formula, space group, theory, remark, result
Sc2TiTe4, C2/m, r2SCAN+rVV10, -, calculated smallest direct gap 0.41 eV; calculated E_g^SOC 0.13 eV
Nb3SeBr4Cl3, P3m1, HSE06, -, calculated smallest direct gap 1.65 eV; calculated E_g^SOC 1.65 eV
Li5PSe4F2, Amm2, HSE06, -, calculated smallest direct gap 2.43 eV; calculated E_g^SOC 2.20 eV
Rb2Tl2Se2S, C2/m, HSE06, -, calculated smallest direct gap 0.65 eV; calculated E_g^SOC 0.47 eV; calculated direct band gap with SOC 0.62 eV
Na2Np2O7, P21/c, HSE06, -, calculated smallest direct gap 3.22 eV
KNa7Pb2O7, P21/c, HSE06, -, calculated smallest direct gap 1.76 eV; calculated E_g^SOC 1.75 eV; calculated direct band gap with SOC 1.75 eV
KMgAs, P4/nmm, HSE06, -, calculated smallest direct gap 2.06 eV; calculated E_g^SOC 1.94 eV
LiNiF4, C2/m, HSE06, -, calculated smallest direct gap 3.52 eV
Ba2OsH6, Fm-3m, HSE06, -, calculated smallest direct gap 3.38 eV; calculated E_g^SOC 2.82 eV; calculated direct band gap with SOC 3.12 eV
Na2CuMnCl6, P1, r2SCAN+U, -, calculated smallest direct gap 0.97 eV
H14SiC4N2F6, P-1, HSE06, -, calculated smallest direct gap 9.23 eV; calculated E_g^SOC 9.23 eV
Ag8SeCl6, R-3, r2SCAN, -, calculated smallest direct gap 0.93 eV
Rb2NaTl3Cl6, C2/m, HSE06, -, calculated smallest direct gap 4.50 eV; calculated E_g^SOC 4.31 eV; calculated direct band gap with SOC 4.33 eV
CuZnBr3, C2/m, r2SCAN+rVV10, -, calculated smallest direct gap 1.74 eV
TbTeI, Pmmn, r2SCAN+rVV10, 4f levels left out, calculated smallest direct gap 1.65 eV; calculated E_g^SOC 1.38 eV; calculated direct band gap with SOC 1.40 eV
SrCu2S2, Pnma, HSE06, -, calculated smallest direct gap 1.98 eV; calculated E_g^SOC 1.98 eV